{"compound": "pristine iridium (111) substrate", "system": "Sn atom (bonded to 4 N, and to 2 Ir of the surface) of intact adsorbed Sn(NMe2)4, adsorbed at a surface density of 0.98 × 10¹⁴ per cm²", "method": "PBEsol ΔSCF on r²SCAN+rVV10 geometries", "remark": "not checked against measurements; partly dissociated, with a bond stretched by over 18%; at best metastable, as a reacted form is lower", "core-level Sn 3d5/2 binding-energy shift (relative to Sn bonded to 4 N in gaseous Sn(NMe2)4, after adding the adsorbate-free surface's work function) [eV]": -0.70}
{"compound": "Ge-Ge bond oxidation by aqueous H2O2 in wet etching of germanium (modeled as a GeH(OH)2-GeH3 cluster)", "system": "3 additional explicit water molecules, 1 M etchant, stepwise oxidation", "method": "PBE0-D3(BJ)/SMD//B3LYP-D4", "remark": "this method missed its lab check", "Gibbs energy of the reactant complex relative to the separated reactants (25 °C) [kJ/mol]": 15.4, "Gibbs energy of the intermediate relative to the separated reactants (adduct, 25 °C) [kJ/mol]": 82.4, "Gibbs energy of the second transition state relative to the separated reactants (Ge-O forms, Ge-Ge breaks and O-O breaks, 25 °C) [kJ/mol]": 126.5, "Gibbs energy of the product complex relative to the separated reactants (25 °C) [kJ/mol]": -348.4}
{"compound": "vacancy-compensated Ca-doped Pca2₁ Hf0.5Zr0.5O2, Ca on 3.12% of cation sites and vacancies on 1.56% of O sites", "system": "uniform switching through the tetragonal structure, (111) film, ε_biax = -2%, one quasirandom Zr16Hf15CaO63 cell", "method": "HSE06 on r²SCAN+rVV10 geometries", "remark": "the tetragonal structure is distorted", "calculated band gap (at the transition state) [eV]": 5.40}
{"compound": "SiH adsorbed on Rh(111)", "system": "cell cross-section 1.01 nm^2", "method": "RPBE//rev-vdW-DF2", "mean formation energy per adsorbate (1.0 per nm², against SiH4(g) and H2(g)) [eV]": -1.40, "mean formation energy per adsorbate (4.0 per nm², against SiH4(g) and H2(g)) [eV]": -1.43, "mean formation energy per adsorbate (6.0 per nm², against SiH4(g) and H2(g)) [eV]": -1.42, "mean formation energy per adsorbate (7.9 per nm², against SiH4(g) and H2(g)) [eV]": -1.37, "mean formation energy per adsorbate (9.9 per nm², against SiH4(g) and H2(g)) [eV]": -1.24, "mean formation energy per adsorbate (12.9 per nm², against SiH4(g) and H2(g)) [eV]": -0.92}